First-principles data

crystal & space group & system & method & remark & result \\
\hline
GaSe & - & nanosheet, -1.5% uniaxial strain in its plane, at right angles to a shortest lattice vector & MACE-MPA-0 (machine-learned potential) & without LO-TO splitting & highest Γ-point phonon frequency 283 cm⁻¹ \\
BaCuSb & P6$_{3}$/mmc & at 1 GPa & r2SCAN & - & average DOS within approximately ±0.2 eV of the Fermi level 0.081 states/eV per atom \\
Sb$_{2}$SnZn & I$\bar{4}$2d & +2.4% biaxial strain in the (001) plane & SevenNet-0 (machine-learned potential) & - & strain energy per atom 3.899 meV/atom; average in-plane normal stress (+ tensile, − compressive) 0.801 GPa \\
Hf-Tl-Al-Bi compound HfTlAlBi2 & P-4m2 & biaxially strained by -0.8% in the (100) plane & PBEsol & - & unit-cell parameter c 8.894 Å; mass density 8.993 g/cm^3; mean NN distance 2.976 Å; shortest center-to-vertex distance in the Bi coordination polyhedron 2.937 Å; maximum first-shell Bi–neighbour separation r$_{max}$ 3.144 Å; out-of-plane strain normal to (100) 0.641 % \\
Fe$_{2}$MnNi$_{3}$ & P2/m & -2.25% biaxial strain in the (001) plane, other dimensions held & LDA & - & average DOS within approximately ±0.2 eV of the Fermi level 1.247 states/eV per atom; degree of spin polarisation around E$_{F}$ 15.87 %; maximum spin magnetic moment on a single atom 2.147 μ_B \\
CsLiS2 & P3m1 & - & LDA & - & conduction-band effective mass 0.49 mₑ \\
In2GaAlO6 & R3 & - & PBEsol & - & conduction-band effective mass 0.22 mₑ \\
PbTh & R$\bar{3}$m & - & r2SCAN & - & average Fermi velocity 5.143 10⁵ m/s; structural energy difference relative to the I41/amd form 83.83 meV/atom \\